HSE06-D3(BJ)//r²SCAN+rVV10 predicts that the reaction [C4H9S]* + HfCl4 → Cl* + [C4H9S]HfCl3 at a full inhibitor layer of butanethiol (bound by BuSH + NH2* → C4H9S* + NH3; 3.8 per nm²) on aminated m-HfO2(001) with 3.8 bridging NH2/nm² and 3.8 bridging OH/nm² (1.06 nm² periodic slab model) (remark: not checked against measurements; the slab has a lower form) has a reaction energy (from the separated reactants to the separated products) of 0.91 eV.
RPBE//r²SCAN+rVV10 gives H2O adsorbed on a full inhibitor layer of butylamine (bound by BuNH2 → C4H10N* + ½ H2; 6.1 per nm²) on clean W(110) (1.48 nm² periodic slab model) (remark: r2SCAN+rVV10 missed its lab check on layers' densities and losses) a molecular adsorption energy (negative if bound) of 0.00 eV.
transition-state theory on optB88-vdW//r²SCAN+rVV10 gives HfCl4 adsorbed on a full inhibitor layer of butanethiol (bound by BuSH → C4H9S* + ½ H2; 5.9 per nm²) on clean Cu(100) (1.01 nm² periodic slab model) (remark: not checked against measurements; with estimated vibrations) a log10 of the rate constant of molecular desorption in s⁻¹ (150 °C) of 12.4.
transition-state theory on rev-vdW-DF2//r²SCAN+rVV10 predicts that MoCl5 adsorbed on a full inhibitor layer of benzaldehyde (bound by benzaldehyde → benzaldehyde*; 2.2 per nm²) on pristine TiN(100) (1.78 nm² periodic slab model) (remark: not checked against measurements; with estimated vibrations) has a Arrhenius activation energy of molecular desorption (400 °C) of 3.47 eV, a log10 of the rate constant of molecular desorption in s⁻¹ (250 °C) of -14.2, a log10 of the rate constant of molecular desorption in s⁻¹ (400 °C) of -6.7 and a log10 of the rate constant of molecular desorption in s⁻¹ (550 °C) of -2.0.
transition-state theory on r²SCAN+rVV10 predicts that the reaction [C6H5O]* + Hf(NMe2)4 → NMe2* + [C6H5O]Hf(NMe2)3* (Hf(NMe2)4 = tetrakis(dimethylamido)hafnium) at a full inhibitor layer of phenol (bound by phenol → C6H5O* + ½ H2; 2.5 per nm²), less one molecule per cell, on clean Ru(0001) (1.57 nm² periodic slab, gas held at 10 Pa) (remark: not checked against measurements; an unconfirmed saddle; with estimated vibrations) has a log10 of the net rate per site in s⁻¹, ignoring competing reactions (150 °C) of -1.9, a log10 of the net rate per site in s⁻¹, ignoring competing reactions (250 °C) of -2.8 and a log10 of the net rate per site in s⁻¹, ignoring competing reactions (350 °C) of -3.4.
transition-state theory on optB88-vdW//r²SCAN+rVV10 gives the reaction O-H* + LaCp3 → O-La(C5H5)2* + CpH (LaCp3 = tris(cyclopentadienyl)lanthanum) at a full inhibitor layer of (dimethylamino)trimethylsilane (bound by SiMe3(NMe2) + H* → SiC3H9* + C2H7N; 2.8 per nm²), less one molecule per cell, on a-SiO2 (4.1 OH/nm²) (1.45 nm² periodic slab, gas held at 10 Pa) (remark: not checked against measurements; one patch of a glass that a learned potential made; the slab has a lower form; with estimated vibrations) a Arrhenius activation energy of the reaction from the adsorbed state (250 °C) of 0.54 eV, a log10 of the rate constant of the reaction from the adsorbed state in s⁻¹ (250 °C) of 6.2, a log10 of the reverse rate constant in s⁻¹ (250 °C) of 8.0 and a log10 of the reaction probability per collision (250 °C) of -0.3.